Computed values

r2SCAN+rVV10 gives WCl5 on a free-standing MoS2 monolayer (molecular adsorbate, areal density 0.72 nm⁻²) a shortest nonbonded distance from adsorbate Cl to surface S of 3.52 Å and a largest change in W-Cl bond length on adsorption of 0.011 Å.